Simulation summary

Task: estimate the r2SCANh result for orthorhombic InCl2 [Pnna, No. 52].
Answer: theoretical direct gap Eg^dir 3.77 eV, theoretical band gap with SOC 3.77 eV, density ρ 3.23 g/cc and energy relative to the most stable decomposition products 35 meV atom⁻¹
Experimentally, InCl2 (orthorhombic) has a density of 3.64 g/cm³.

Task: estimate the r2SCAN meta-GGA result for rhombohedral CdTi(BO3)2 [R-3, No. 148].
Answer: theoretical Kane parameter Ep for the transition across the lowest direct bandgap 0.19 eV

Q: What does r2SCAN meta-GGA give for the (310) surface of V8N [P42/mnm]?
A: The γ_surf is 2.98 J/m2.

Task: estimate the r2SCAN meta-GGA result for rhombohedral LiLa2FeO6 [R-3, No. 148].
Answer: density ρ 6.47 g/cc and cohesive energy 5.89 eV per atom

Q: What does AMSET without the carriers' screening of phonons (r2SCAN's bands fitted to HSE06's, with spin-orbit coupling) give for SnWO4 [Pnna]?
A: The n-type carrier mobility at 900 K computed with AMSET is 1 cm2/V·s, the AMSET-calculated power factor (PF) at 900 K, maximised over electron concentration is 3.2 μW/(cm K²), the Seebeck coefficient calculated with AMSET at 900 K and an electron concentration of 10¹⁹ cm⁻³ is -509 uV/K, the zT_max (n-type, 900 K, assumed κ_lat) is 0.25, the μe (AMSET, 900 K, second-best axis) is 1 cm2/V·s and the Fröhlich scattering rate for electrons in the pristine material at 900 K is 818.6 per ps.

Q: What does r2SCAN+U give for rhombohedral Zn3Cr3O8 [R-3m, No. 166]?
A: The Young's modulus (Y) is 192 GPa.

Task: estimate the r2SCAN meta-GGA result for K2NiF4-type Ca2SiO4 [I4/mmm].
Answer: density ρ 3.87 g/cc, energy relative to the most stable decomposition products 157 meV atom⁻¹ and cohesive energy 6.04 eV per atom
Measurements on Ca2SiO4 (belite) find a density of 3.28 g/cm³.

Task: estimate the DD-r2SCANH result for orthorhombic Sc2TiO5 [Cmc2_1, No. 36].
Answer: DD-r²SCANH direct–fundamental gap difference Eg,dir − Eg 0.04 eV

Task: estimate the r2SCAN meta-GGA result for orthorhombic Ba3Mg4Sn4 [Immm, No. 71].
Answer: formation energy from the elements -0.62 eV per atom

Q: What does r2SCAN meta-GGA give for the (032) surface of Li2ZnSnS4 [Pc]?
A: The γ_surf is 0.45 J/m2.

Task: estimate the r2SCAN meta-GGA result for monoclinic BaRuO4 [P2_1/c, No. 14].
Answer: formation energy from the elements -1.81 eV per atom

Q: What does r2SCAN meta-GGA give for rhombohedral ScTiN2 [R-3m, No. 166] (wavelength: 633, thickness: 10)?
A: The a* value is 5, the b* is 1, the C* is 5, the integrated solar absorptance A_sol of an optically flat surface is 46 %, the T_vis (daylight, 10 nm thick film) is 70 % and the energy width of the hyperbolic regime is 0.00 eV.

Q: What does r2SCAN, from the optical spectrum give for filled β-Mn-type Mo3Pd2N?
A: The ωp,intra is 1.48 eV.

Task: estimate the HSE06 hybrid DFT result for MgHfN2 [I41/amd].
Answer: theoretical Eg 1.77 eV

Q: What does HSE06 with independent particles give for orthorhombic TlY2CuS4 [Cmcm, No. 63]?
A: The ion-clamped IPA dielectric constant computed on HSE06 bands is 6.28 and the linear absorption coefficient at a wavelength of 248 nm from HSE06 hybrid-functional bands is 73.57 per μm.

Q: What does r2SCAN meta-GGA give for the (11-20) surface of Rb2Sc4O7 [P-31m]?
A: The ionization energy is 5.10 eV.

Q: What does Boltzmann equation in r2SCAN give for orthorhombic LiCoSbO4 [Imma, No. 74] (remark: without scattering by spins)?
A: The lattice thermal conductivity anisotropy κ_max/κ_min at 300 K (r2SCAN) is 1.66, the lattice thermal conductivity along the least conductive direction at 300 K (r2SCAN) is 9.70 W m-1 K-1 and the average lattice thermal conductivity at 300 K from the Boltzmann transport equation with r2SCAN is 11.84 W m-1 K-1.

Task: estimate the r2SCAN meta-GGA result for orthorhombic SrCu4Ag [Cmmm, No. 65].
Answer: modulus of elasticity in shear 33 GPa and Young's modulus (Y) 88 GPa

Task: estimate the Boltzmann equation in r2SCAN+rVV10 result for tetragonal CuInSiS4 [I-4, No. 82].
Answer: lattice thermal conductivity anisotropy ratio κ_max/κ_min at 300 K (BTE, r2SCAN) 1.42, smallest eigenvalue of the κL tensor at 300 K (r2SCAN-BTE) 6.89 W m-1 K-1, r2SCAN+vdW average phonon linewidth-to-frequency ratio at 300 K 2.6 % and average lattice thermal conductivity at 300 K from the Boltzmann transport equation with r2SCAN 7.85 W m-1 K-1

Q: What does r2SCAN meta-GGA give for hexagonal LiCo6Ge6 (20-23) [P6/mmm, No. 191]?
A: The γ_surf is 1.64 J/m2.

Q: What does AMSET without the carriers' screening of phonons (r2SCAN's bands fitted to HSE06's, with spin-orbit coupling) give for orthorhombic LiAlSe2 [Pna2_1, No. 33]?
A: The Fröhlich scattering fraction for electrons in the impurity-free crystal at 600 K is 94 %, the AMSET n-type PF_best/PF_worst at 600 K and the optimal doping for the best axis is 2.6, the maximum n-type power factor along the best axis at 600 K (AMSET) is 10.1 μW/(cm K²), the σ (AMSET, ne = 10¹⁹ cm⁻³, T = 600 K) is 43 S/cm and the electron mobility at n = 10¹⁹ cm⁻³ and 600 K (AMSET) is 27 cm2/V·s.

Task: estimate the r2SCAN meta-GGA result for cubic Y3SnN [Pm-3m, No. 221].
Answer: formation energy from the elements -1.20 eV per atom

Task: estimate the r2SCAN meta-GGA result for hexagonal Ba3GaN3 [P6_3/m, No. 176] (remark: without LO-TO splitting).
Answer: highest optical phonon frequency at Γ 575 cm⁻¹

Q: What does Boltzmann equation in r2SCAN give for Ruddlesden-Popper Ba2ZrO4 [I4/mmm, No. 139]?
A: The relative coherence contribution to the lattice thermal conductivity at 300 K (BTE, r2SCAN) is 8.36 %, the lattice thermal conductivity anisotropy ratio κ_max/κ_min at 300 K (BTE, r2SCAN) is 1.29, the smallest eigenvalue of the κL tensor at 300 K (r2SCAN-BTE) is 3.03 W m-1 K-1, the mean relative phonon linewidth at 300 K (r2SCAN) is 4.5 % and the average lattice thermal conductivity at 300 K from the Boltzmann transport equation with r2SCAN is 3.62 W m-1 K-1.